CsVS3, (100) thin film, slab thickness of about 10 Å, surface indexed in the ordered cell; PBEsol; E_vac − E_VBM 4.3 eV
InGa3Se3S in Pm; HSE06+D3; a-axis length 6.557 Å; unit cell dimension b 3.781 Å; length of lattice vector c 16.46 Å; theoretical density 4.825 g/cc; mean distance to the closest neighbouring atom 2.432 Å; conventional unit-cell parameter β 90.12 degrees
Co2ZrSi2 in I4/mmm, Ga(Co), 1 out of 10; PBEsol; mean density of states in a window of roughly ±0.4 eV centred on EF 0.584 states/eV per atom
SrFe2P4 in I4/mmm, Se(P), 1 out of 16; r²SCAN; mean density of states in a window of roughly ±0.4 eV centred on EF 0.524 states/eV per atom
BaSr2AlO4F in I4/mcm, Ca(Sr), 1 out of 8; MACE-MPA-0 (machine-learned potential); substitution energy E_sub 0.0 eV
InCrS3, freestanding sheet; PBEsol; theoretical widest DOS gap near the Fermi level EF 0.493 eV; theoretical occupied-unoccupied gap 0.493 eV
KNaZnO2 in C2/c; HSE06; a-axis length 7.010 Å; unit cell dimension b 9.690 Å; length of lattice vector c 5.521 Å; theoretical density 3.499 g/cc; mean distance to the closest neighbouring atom 2.189 Å; conventional unit-cell parameter β 126.2 degrees
Sc3Zr3MnAs2 in P31m, Mn(Sc)×, 27 atoms/cell; HSE12s; mean density of states in a window of roughly ±0.4 eV centred on EF 0.638 states/eV per atom; spin polarization ratio near the Fermi energy 25.98 %; total spin moment per cell 8.928 Bohr magnetons; maximum spin magnetic moment on a single atom 4.465 Bohr magnetons
BiSb3S2Se2Te2 in Pm; r2SCAN+D3(BJ); volume 29 Å^3/atom
ZrHgS2 (100) surface in C2/c, slab thickness = 9.3 Å; PBEsol; surface energy 0.4 J/m^2
Ta2MoAlN2 in P4/nmm, Ga(Al), 1 out of 8; r²SCAN; substitution energy E_sub 0.4 eV
RbAuS2O8 in P-1, neutral H interstitial, 36-atom cell; r2SCAN50 (remark: doubtful); theoretical widest DOS gap near the Fermi level EF 5.730 eV
CsRbSn2O3 in R-3m; r²SCAN; theoretical widest DOS gap near the Fermi level EF 1.411 eV; theoretical occupied-unoccupied gap 1.411 eV
LiNaPb2Br4Cl2 in P1; r²SCAN; heat of formation -1.5 eV/atom
InGa2P3 in C2/m; PET-OMat-S (machine-learned potential); volume 23 Å^3/atom
LaFeIrSi2 (100) surface in I-4m2, slab thickness = 8.1 Å; PBEsol+DMFT; max. long-lived d moment (PM state) 1.840 Bohr magnetons; maximum short-time (τ = 0) d-shell moment 2.268 Bohr magnetons; quasiparticle mass enhancement 1/Z 3.127
TaPt (001) surface in Pmma, slab thickness = 19.9 Å; MVS; mean density of states in a window of roughly ±0.2 eV centred on EF 0.786 states/eV per atom
Mg6AuBi2 in P-62m; HISS; theoretical bandgap energy 0.0 eV
PtCu2Al (100) surface in I-4m2, slab thickness = 7.5 Å; HISS; theoretical bandgap energy 0.0 eV
Y4SiAs2Se in I-4m2, P(As) (site 2 of 2), 1 out of 8; HSE06; mean density of states in a window of roughly ±0.4 eV centred on EF 0.116 states/eV per atom
Co3Cu4 in Imm2; r²SCAN; heat of formation 0.1 eV/atom
Lu2Au2Sn in P42/mnm; SevenNet-0 (machine-learned potential) (remark: without LO-TO splitting); maximum zone-center phonon frequency (no LO-TO splitting) 132 1/cm
Ga2Al3BSb6 in Cm; r²SCAN; volume 27 Å^3/atom
Hf2Zr3C2N3 in I4/mmm; N12 (remark: doubtful: it includes the strain energy of another functional's geometry); heat of formation -1.4 eV/atom